Simulation summary

When BrCa2Cl5Li2 [P1] is calculated with AM05, the energy of formation is -2.30 eV per atom.
We ran DFT (r2SCAN) on KRb3I4Br2Cl2 [P1] and found that its energy of formation is -1.51 eV per atom.
When Sc4HfZrN4 [C2/m] is calculated with TPSS (remark: doubtful: it includes the strain energy of another functional's geometry), the energy of formation is -1.59 eV per atom.
When AlBaMg [I4/mmm] is calculated with r²SCAN+SOC, the energy of formation is -0.16 eV per atom.
When ordered ZnS0.6Te0.4 [C2] is calculated with SOGGA11, the energy of formation is -0.51 eV per atom.
We ran MACE-MPA-0 (machine-learned potential) on Ba2BiO6Sb [R-3] and found that its energy of formation is -2.20 eV per atom.
We ran OFR2 on AgF6Rb2Rh [Fm-3m] and found that its energy of formation is -2.04 eV per atom.
When Br2Cl4Cs2Hf [I4/mmm] is calculated with DFT (LDA), the energy of formation is -2.16 eV per atom.
We ran hybrid DFT (HSE06) on AlB4N5 [R3m] (remark: doubtful: it includes the strain energy of another functional's geometry) and found that its energy of formation is -1.07 eV per atom.
When Ag2GeHgSe2Te2 [C2] is calculated with MACE-MPA-0 (machine-learned potential), the energy of formation is -0.18 eV per atom.
We ran DFT (PBEsol) on ordered AgI0.25Cl0.75 [Pm-3m] and found that its energy of formation is -0.38 eV per atom.
When AlAu2GaS4 [I-4] is calculated with r²SCAN+D4 (remark: doubtful: it includes the strain energy of another functional's geometry), the energy of formation is -0.63 eV per atom.
When AuGaV [P-62m] is calculated with DFT (PBEsol) (remark: not the ground state), the energy of formation is -0.03 eV per atom.
When Sr2SiO4 [I4/mmm] is calculated with r²SCAN+D3(BJ), the energy of formation is -3.15 eV per atom. Measurements on Sr2SiO4 (phase not stated) find a formation enthalpy of -2305 kJ/mol.
When CdHg2Te5Zn2 [I-4m2] is calculated with DFT (LDA) (remark: doubtful: it includes the strain energy of another functional's geometry), the energy of formation is -0.23 eV per atom.
When Pt2Se6Zr [P-3m1] is calculated with rev-vdW-DF2, the energy of formation is -0.70 eV per atom.
When Cd2S2TeZn [P3m1] is calculated with hybrid DFT (HSE06), the energy of formation is -0.66 eV per atom.
We ran DFT (LDA) on MnNi10Sn [C2/m] (remark: doubtful: it includes the strain energy of another functional's geometry) and found that its energy of formation is -0.01 eV per atom.
When BeCuGaS3 [Cm] is calculated with DFT (PBEsol), the energy of formation is -0.76 eV per atom.
We ran hybrid DFT (HSE06) on RbNa2AgSO [Pmn21] and found that its energy of formation is -0.93 eV per atom.
When Ag2Ca3Ga [P4/mmm] is calculated with MACE-MPA-0 (machine-learned potential), the energy of formation is -0.37 eV per atom.
When TaNi2 [Fd-3m] is calculated with PET-OMat-S (machine-learned potential), the energy of formation is -0.22 eV per atom.
When FeLi3Nb3Os2Sn3 [Imm2] is calculated with MACE-MPA-0 (machine-learned potential), the energy of formation is -0.24 eV per atom.
When ordered AlP0.6As0.4 [R3m] is calculated with DFT (LDA), the energy of formation is -0.58 eV per atom.